{"compound": "tetragonal yttrium cobalt palladium carbide (Y2CoPdC)", "space_group": "P4/mmm, No. 123", "system": "(001)-plane biaxial strain: -1%", "method": "DFT-HSE06", "density of states within about 0.2 eV of the Fermi energy [states/eV per atom]": 0.338}
{"compound": "triclinic C16H4F10N4", "space_group": "P-1, No. 2", "system": "under an applied pressure of 1 GPa", "method": "rev-vdW-DF2", "remark": "doubtful", "hole conductivity effective mass (directional harmonic mean) [m_0]": 2.552}
{"compound": "Ga2Al2AsSb3", "space_group": "Fmm2", "method": "BEEF-vdW", "calculated minimum vertical band gap [eV]": 0.315}
{"compound": "tetragonal Fe5B2Si", "space_group": "I4/mcm, No. 140", "system": "under an applied pressure of 6 GPa", "method": "DFT-PBEsol", "average volume per atom [Å³ per atom]": 9.2}
{"compound": "orthorhombic LaSeO", "space_group": "Cmce, No. 64", "system": "in the LaSO lattice", "method": "DFT-r2SCAN", "mean distance to the closest neighbouring atom [angstrom]": 2.363, "average Se-site bond length (first coordination sphere) [angstrom]": 2.359}
{"compound": "orthorhombic Nb2InSn3 intermetallic", "space_group": "Fdd2, No. 43", "method": "rMS-RPBEl", "density of states within about 0.4 eV of the Fermi energy [states/eV per atom]": 0.503}
{"compound": "triclinic C12H10Cl2ZnN2O4", "space_group": "P-1, No. 2", "method": "vdW-DF-cx", "calculated minimum vertical band gap [eV]": 2.469}
{"compound": "rhombohedral GeBi2Te4", "space_group": "R-3m, No. 166", "system": "-3.6% [11-20] uniaxial strain, lateral dimensions fixed", "method": "r²SCAN+rVV10", "mean distance to the closest neighbouring atom [angstrom]": 2.989, "shortest Bi–neighbor distance in the first coordination shell [angstrom]": 3.018, "largest Bi–ligand distance in the first coordination shell [angstrom]": 3.245}
{"compound": "rhombohedral strontium iron bismuth oxide (SrFeBi2O6)", "space_group": "R3, No. 146", "system": "+3% [0001] uniaxial strain, lateral dimensions fixed", "method": "B1WC", "magnetic moment [μB/atom]": 0.40}
{"compound": "Hg4PbSe4Te", "space_group": "Imm2", "method": "PET-OMat-S+D3(BJ) (machine-learned potential)", "remark": "without LO-TO splitting", "highest optical phonon frequency at Γ [cm⁻¹]": 160}
{"compound": "Ti5Ru3", "space_group": "Im-3m", "method": "DFT-HSE06", "formation energy from the elements [eV per atom]": -0.72}
{"compound": "tetragonal Co2NiAl intermetallic", "space_group": "P4/mmm, No. 123", "method": "DFT-PBEsol", "average volume per atom [Å³ per atom]": 11.0}
{"compound": "orthorhombic CoAg2Ni6Cu6 intermetallic", "space_group": "Fmm2, No. 42", "method": "DFT-r2SCAN", "density of states within about 0.4 eV of the Fermi energy [states/eV per atom]": 0.707, "spin polarisation near the Fermi level [%]": -57.42, "maximum spin magnetic moment on a single atom [μ_B]": 1.944}
{"compound": "tetragonal calcium aluminum bismuth oxide (Ca2AlBiO6)", "space_group": "I4/m, No. 87", "method": "DFT-HSE06", "calculated minimum vertical band gap [eV]": 3.054}
{"compound": "tetragonal LaYBi2 intermetallic", "space_group": "P4/mmm, No. 123", "method": "DFT-PBEsol", "Fermi velocity averaged over the Fermi surface [10⁵ m/s]": 5.105}
{"compound": "XeBr2", "space_group": "I4/mmm", "method": "SevenNet-0+D3(BJ) (machine-learned potential)", "remark": "doubtful: it relaxed to a cell whose proportions differ from the given one's by over 8%", "C11 [GPa]": 17.66, "C12 [GPa]": 19.49, "C13 [GPa]": 5.92, "C33 [GPa]": 51.59, "C44 [GPa]": -0.73}
{"compound": "Cr7Ge", "space_group": "Pm-3", "system": "+1% biaxial strain in the (111) plane", "method": "DFT (LDA)", "density of states within about 0.2 eV of the Fermi energy [states/eV per atom]": 0.989}
{"compound": "RbKCsP", "space_group": "P63mc", "method": "DFT-PBEsol", "density of states within about 0.2 eV of the Fermi energy [states/eV per atom]": 0.462}
{"compound": "monoclinic C4H4N8", "space_group": "P2_1/c, No. 14", "system": "under an applied pressure of 1 GPa", "method": "HSE06+D3", "average electron effective mass [m_0]": 1.58}
{"compound": "Sn7Pb2Si5", "space_group": "R3m", "system": "on the lattice of Sn7Ge2Si5", "method": "DFT-r2SCAN", "density of states within about 0.4 eV of the Fermi energy [states/eV per atom]": 0.142}
{"compound": "monoclinic C5FeO5", "space_group": "C2/c, No. 15", "system": "(001)-plane biaxial strain: -2%", "method": "GW (G0W0 from r²SCAN)", "calculated band gap [eV]": 6.32}
{"compound": "tetragonal Ba2PtO2F2", "space_group": "I4/mmm, No. 139", "method": "SCAN+rVV10", "remark": "doubtful: it includes the strain energy of another functional's geometry", "formation energy from the elements [eV per atom]": -2.81}
{"compound": "monoclinic platinum germanide (Pt5Ge)", "space_group": "C2/m, No. 12", "method": "RPA@r²SCAN", "remark": "doubtful: it includes the strain energy of another functional's geometry", "formation energy from the elements [eV per atom]": -0.14}
{"compound": "CsRbCa2As2", "space_group": "P4mm", "method": "PET-OMat-S (machine-learned potential)", "average volume per atom [Å³ per atom]": 37.0}
{"compound": "orthorhombic ordered RbTa0.5Nb0.5O3", "space_group": "Imm2, No. 44", "system": "+3.38% [010]/[100] shear strain", "method": "DD-RSH-CAM", "calculated minimum vertical band gap [eV]": 4.765}
{"compound": "HfSn4S4Se6", "space_group": "P3m1", "system": "+2% biaxial strain in the (0001) plane", "method": "rev-vdW-DF2", "average volume per atom [Å³ per atom]": 25.3}
{"compound": "ordered SnSe0.5Te0.5", "system": "atomically thin sheet, under an in-plane biaxial strain of +2.4%", "method": "r²SCAN-L", "EA [eV]": 3.50}
{"compound": "tetragonal PtAgIr6 intermetallic", "space_group": "P4/mmm, No. 123", "method": "r²SCAN+SOC", "density of states within about 0.2 eV of the Fermi energy [states/eV per atom]": 1.346}
{"compound": "monoclinic HI3", "space_group": "P2_1/m, No. 11", "system": "under an applied pressure of 1.5 GPa", "method": "rev-vdW-DF2", "average volume per atom [Å³ per atom]": 32.2}
{"compound": "trigonal Zr3S2Se2Te2", "space_group": "P-3m1, No. 164", "method": "LAK", "calculated band gap [eV]": 0.00}
{"compound": "tetragonal Y2Co4Si3P", "space_group": "P4mm, No. 99", "method": "PBEsol+DMFT", "max. long-lived d moment (PM state) [μ_B]": 0.306, "instantaneous d-shell moment (maximum over sites) [μ_B]": 1.385, "effective mass enhancement": 1.420}
{"compound": "tetragonal silver aluminum telluride (AgAl2Te4)", "space_group": "P-42m, No. 111", "method": "rMS-RPBEl", "density of states within about 0.2 eV of the Fermi energy [states/eV per atom]": 0.477}